{"compound": "AgScGeS4", "space_group": "No. 82", "system": "using the AgAlGeS4 cell parameters", "method": "DD-r2SCANH", "calculated minimum direct energy gap [eV]": 3.189}
{"compound": "TiZnIn2", "space_group": "No. 123", "system": "using the ScZnIn2 cell parameters", "method": "r2SCAN", "density of states within about 0.2 eV of the Fermi energy [states/eV per atom]": 0.356, "direction-averaged ωp [eV]": 4.327, "basal-plane Drude plasma energy ħω_p [eV]": 4.312, "c-axis Drude plasma frequency [eV]": 4.356, "direction-averaged ρλ [10⁻¹⁶ Ω m²]": 18.25, "product of resistivity and electron mean free path in the ab plane [10⁻¹⁶ Ω m²]": 18.01}
{"compound": "NaLa2TaS4O2", "space_group": "P1", "method": "MACE-MPA-0+D3(BJ) (machine-learned potential)", "remark": "doubtful", "bulk modulus [GPa]": 55}
{"compound": "SrAg5", "space_group": "No. 216", "method": "AM05", "density of states within about 0.2 eV of the Fermi energy [states/eV per atom]": 0.463}
{"compound": "ScAu2Ga", "space_group": "No. 225", "method": "BEEF-vdW", "E_form [eV per atom]": -0.57}
{"compound": "Pb2Si", "space_group": "No. 119", "method": "r2SCAN", "mean atomic volume [Å^3/atom]": 33.7}
{"compound": "Zr8Co2NiPd", "space_group": "No. 89", "method": "HSE06", "remark": "without LO-TO splitting", "maximum zone-center phonon frequency (no LO-TO splitting) [cm^-1]": 210}
{"compound": "Na4H2O2BrCl", "space_group": "No. 6", "system": "uniaxial [010] strain of -1%", "method": "HSE06", "remark": "without LO-TO splitting", "maximum zone-center phonon frequency (no LO-TO splitting) [cm^-1]": 3824}
{"compound": "Ti2WSi6", "space_group": "No. 21", "method": "r2SCAN", "density of states within about 0.2 eV of the Fermi energy [states/eV per atom]": 0.261}
{"compound": "ordered CaSe0.5Te0.5", "space_group": "No. 166", "method": "Hartree-Fock", "calculated bandgap energy [eV]": 7.93}
{"compound": "CeNi2B2C", "space_group": "No. 139", "method": "r2SCAN-L", "mean atomic volume [Å^3/atom]": 11.2}
{"compound": "MnPt5", "space_group": "No. 65", "method": "MS-B86bl", "remark": "doubtful: it includes the strain energy of another functional's geometry", "E_form [eV per atom]": -0.32}
{"compound": "Li2InAlSe4", "space_group": "No. 82", "method": "PET-OMat-S (machine-learned potential)", "elastic stiffness constant C44 [GPa]": 23.86, "maximum zone-centre phonon frequency ω_max of the modelled cell [cm^-1]": 350.2, "ν (Hill average)": 0.288, "polycrystalline longitudinal sound velocity [km s⁻¹]": 3.807, "transverse wave speed cT in a polycrystalline solid [km s⁻¹]": 2.076, "θD^el [K]": 234.7}
{"compound": "LiInTe2", "space_group": "No. 164", "system": "at 2 gigapascals", "method": "r2SCAN", "mean atomic volume [Å^3/atom]": 26.0}
{"compound": "Ni2Co3Pd", "space_group": "P-6m2", "method": "HSE06", "calculated bandgap energy [eV]": 0.00}
{"compound": "RbKNaP", "space_group": "No. 216", "method": "LDA", "ν (Hill average)": 0.333, "polycrystalline longitudinal sound velocity [km s⁻¹]": 3.655, "transverse wave speed cT in a polycrystalline solid [km s⁻¹]": 1.829, "θD^el [K]": 206.0}
{"compound": "YNi4In", "space_group": "F-43m", "method": "PBEsol", "density of states within about 0.2 eV of the Fermi energy [states/eV per atom]": 0.695}
{"compound": "Ba2RuTaO6", "space_group": "Fm-3m", "method": "r2SCAN+rVV10", "density of states within about 0.2 eV of the Fermi energy [states/eV per atom]": 0.331, "spin polarization near the Fermi level [%]": -99.80, "highest spin magnetic moment among all atomic sites [μ_B]": 0.678}
{"compound": "Ca2VO4", "space_group": "No. 227", "method": "LDA", "total magnetic moment per atom [μ_B/atom]": 0.14}
{"compound": "NaHg2AlS4", "space_group": "No. 121", "method": "SCAN", "calculated minimum direct energy gap [eV]": 1.360}
{"compound": "SbAlO3", "space_group": "No. 160", "method": "r2SCAN", "direction-averaged optical dielectric constant": 4.665, "static refractive index n(0) averaged over directions": 2.160, "extraordinary minus ordinary refractive index": -0.115}
{"compound": "BaSr2CaTe4", "space_group": "No. 10", "system": "under biaxial strain of +0.5% in the (100) plane", "method": "PBEsol", "remark": "without LO-TO splitting", "maximum zone-center phonon frequency (no LO-TO splitting) [cm^-1]": 166}
{"compound": "IrGaS", "space_group": "No. 31", "method": "DD-PBE0", "calculated minimum direct energy gap [eV]": 1.191}
{"compound": "ordered Sn0.75Si0.25O2", "space_group": "No. 148", "method": "r2SCAN", "hole effective mass mh* harmonically averaged over directions [m_e]": 2.144}